Simulation summary

| Crystal | Case | Functional | Remark | E_B(Zr 3d5/2) (adsorbate-free surface E_vac = 0, calibrated to one experimental line) [eV] |
|---|---|---|---|---|
| clean (-111)-oriented monoclinic ZrO₂ surface | surface Zr atom (bonded to 6 O, and to N of the adsorbate; 0.8 Å below the adsorbate-free surface's top heavy atom; one of 2 alike) beside intact adsorbed SiH2(NHtBu)2, coverage 0.75 per nm² | HSE06 ΔSCF on r2SCAN+rVV10 geometries | its lab check passed, but had no case like this; its calibration, in a metal, may not carry over; less sure for a transition metal in a compound | 186.70 |